formula	space group	theory	result
LiMnOsO$_{6}$	C2	r²SCAN	electron density of states mass 9.3 m_e; effective density of conduction states at 300 K 7.2e+20 per cm³; distance to the next conduction band of its spin 0.12 eV; hole mass 7.1 m_e; hole density of states mass 8.6 m_e; effective density of valence states at 300 K 6.4e+20 per cm³
RbNa2HgF8	P-1	r²SCAN	electron density of states mass 37 m_e; effective density of conduction states at 300 K 5.7e+21 per cm³; distance to the next conduction band of its spin 0.00 eV; hole density of states mass 40 m_e; effective density of valence states at 300 K 6.5e+21 per cm³; distance to the next valence band of its spin 0.00 eV
ordered Sn$_{0.25}$Ge$_{0.75}$O$_{2}$	Immm	r²SCAN	electron density of states mass 0.25 m_e; effective density of conduction states at 300 K 3.1e+18 per cm³; distance to the next conduction band 3.05 eV; hole mass 1.5 m_e; hole density of states mass 1.4 m_e; effective density of valence states at 300 K 4.3e+19 per cm³
CaMgBiI	R$\bar{3}$m	r²SCAN+rVV10	electron density of states mass 1.4 m_e; effective density of conduction states at 300 K 4.3e+19 per cm³; distance to the next conduction band 0.33 eV; hole mass 0.82 m_e; hole density of states mass 1.9 m_e; effective density of valence states at 300 K 6.6e+19 per cm³
hexagonal magnesium manganese hydride (Mg3MnH7)	P6_3/mmc, No. 194	r²SCAN	electron density of states mass 3.1 m_e; effective density of conduction states at 300 K 1.3e+20 per cm³; distance to the next conduction band 0.42 eV; hole mass 5.8 m_e; hole density of states mass 12 m_e; effective density of valence states at 300 K 1e+21 per cm³
NaBaYCl$_{6}$	P$\bar{3}$1c	r²SCAN+rVV10	electron density of states mass 6.8 m_e; effective density of conduction states at 300 K 4.5e+20 per cm³; distance to the next conduction band 0.00 eV; hole mass 7.7 m_e; hole density of states mass 14 m_e; effective density of valence states at 300 K 1.3e+21 per cm³
Li$_{4}$Fe$_{3}$AlO$_{8}$	R$\bar{3}$m	r²SCAN+U	electron density of states mass 9.2 m_e; effective density of conduction states at 300 K 7e+20 per cm³; distance to the next conduction band of its spin 0.00 eV; hole mass 3.5 m_e; hole density of states mass 7.7 m_e; effective density of valence states at 300 K 5.4e+20 per cm³
Tl$_{2}$PtBr$_{2}$Cl$_{2}$	Pmm2	r²SCAN+rVV10	electron density of states mass 0.81 m_e; effective density of conduction states at 300 K 1.8e+19 per cm³; distance to the next conduction band 2.24 eV; hole mass 0.60 m_e; hole density of states mass 0.58 m_e; effective density of valence states at 300 K 1.1e+19 per cm³
GaCl$_{2}$F	Pnna	r²SCAN+rVV10	electron density of states mass 0.57 m_e; effective density of conduction states at 300 K 1.1e+19 per cm³; distance to the next conduction band 0.31 eV; hole mass 2.9 m_e; hole density of states mass 12 m_e; effective density of valence states at 300 K 9.9e+20 per cm³
PbTeO$_{3}$	P4$_{1}$	r²SCAN	electron density of states mass 0.88 m_e; effective density of conduction states at 300 K 2.1e+19 per cm³; distance to the next conduction band 0.06 eV; hole mass 2.4 m_e; hole density of states mass 6.3 m_e; effective density of valence states at 300 K 3.9e+20 per cm³
ErAgS$_{2}$	I4$_{1}$md	r²SCAN	electron density of states mass 0.29 m_e; effective density of conduction states at 300 K 3.9e+18 per cm³; distance to the next conduction band 0.29 eV; hole mass 0.60 m_e; hole density of states mass 2.0 m_e; effective density of valence states at 300 K 6.9e+19 per cm³
LiAg5Br2Cl4	Amm2	r²SCAN+rVV10	electron density of states mass 0.32 m_e; effective density of conduction states at 300 K 4.5e+18 per cm³; distance to the next conduction band 2.50 eV; hole mass 1.3 m_e; hole density of states mass 2.7 m_e; effective density of valence states at 300 K 1.1e+20 per cm³
C$_{20}$H$_{24}$Br$_{2}$N$_{8}$O$_{6}$S$_{2}$	P$\bar{1}$	r²SCAN+rVV10	electron density of states mass 11 m_e; effective density of conduction states at 300 K 8.7e+20 per cm³; distance to the next conduction band 1.68 eV; hole mass 43 m_e; hole density of states mass 14 m_e; effective density of valence states at 300 K 1.4e+21 per cm³
NpOF$_{4}$	I4/m	r²SCAN+rVV10	electron density of states mass 26 m_e; effective density of conduction states at 300 K 3.3e+21 per cm³; distance to the next conduction band of its spin 0.00 eV; distance to the next valence band of its spin 0.00 eV
NiCr(PO4)2	P1	r²SCAN+U	electron density of states mass 7.9 m_e; effective density of conduction states at 300 K 5.6e+20 per cm³; distance to the next conduction band of its spin 0.12 eV; distance to the conduction bottom of the other spin 2.64 eV; hole mass 8.7 m_e; hole density of states mass 5.5 m_e
RbLiReCl6	P-31c	r²SCAN+rVV10	electron density of states mass 13 m_e; effective density of conduction states at 300 K 1.1e+21 per cm³; distance to the next conduction band of its spin 0.00 eV; hole mass 6.6 m_e; hole density of states mass 6.4 m_e; effective density of valence states at 300 K 4.1e+20 per cm³